With HSE06, we obtain for a (0 0 1)-oriented surface of triclinic copper(II) tantalate (P-1) (17.8 Å slab) (remark: not the ground state) an ionization potential of 6.50 eV. Calculations on Ba4SnSi3Ge4 (P1) with PET-OMat-S (machine-learned potential) yield a volume of 28.7 Å³/atom. With PBEsol, we obtain for tetragonal TaAg2Cu (P4/mmm) a density of states within about 0.4 eV of the Fermi level of 0.524 states/eV per atom. With HISS, we obtain for the (11-20) surface of Co2PdNi (P-6m2) (6.4 Å film) (remark: doubtful: the cells may be in different spin or electronic states, so their differences needn't come from the stated change) a magnetic moment of 1.35 μB/atom. With SevenNet-0 (machine-learned potential), we obtain for the (010) surface of Pb4O2SBr2 (C2/m) (6.1 Å film) a surface energy of 0.34 J/m2. With PBEsol, we obtain for the point defect Sb_Si (4-fold site) in rhombohedral IrNiSi4 (R-3m) (1 out of 16) a substitution energy of 1.73 eV. Calculations on the point defect V_Cr^× (next to 4 C and 2 N) in triclinic CrTiCN (P-1) (32-atom host supercell) with PBEsol yield a density of states within about 0.4 eV of the Fermi level of 0.434 states/eV per atom, a spin polarisation near the Fermi level of 4.76 %, a net spin moment of the cell of 1.387 μB and a largest spin moment on one atom of 1.800 μB. With MS0, we obtain for the point defect Cd_In in monoclinic Mg7In2Ga2 (C2/m) (1 out of 6) (remark: doubtful: it includes the strain energy of another functional's geometry) a substitution energy of -0.01 eV. With PBEsol, we obtain for a (0 1 0)-oriented surface of monoclinic silicon carbide (Cm) (4.4 Å slab) a surface energy of 1.19 J/m2. Measurements on SiC (hexagonal, P63mc) find a mean surface energy of 3 J/m². Calculations on a (11-20)-oriented surface of hexagonal Mn4AlC2As (P-6m2) (7.3 Å slab) with PBEsol yield a magnetic moment of 0.91 μB/atom. With r2SCAN+SOC, we obtain for a (0 0 1)-oriented surface of monoclinic Pd3AgZn (C2/m) (14.1 Å slab) a work function of 4.38 eV. With r²SCAN, we obtain for the point defect As_Te (site 4 of 4) in trigonal ordered Hg0.125Zn0.875S0.5Te0.5 (P3m1) (1 out of 12) (remark: doubtful) a net spin moment of the cell of 0.252 μB and a largest spin moment on one atom of 0.052 μB. Calculations on rhombohedral Zr2Nb2Ru (R3m) with MS-PBEl (remark: doubtful: it includes the strain energy of another functional's geometry) yield a formation energy of -0.15 eV/atom. Calculations on the point defect Na_Al in θ-Al2Cu (25% Na substitution) with PBEsol yield a density of states within about 0.4 eV of the Fermi level of 0.324 states/eV per atom. Calculations on the (10-10) surface of NbW2 (P-3m1) (3.9 Å film) with r²SCAN yield a work function of 4.37 eV. Calculations on a (11-20)-oriented surface of rhombohedral NiCuAl3 (R3m) (4.2 Å slab) with r2SCAN+rVV10 yield a work function of 4.54 eV.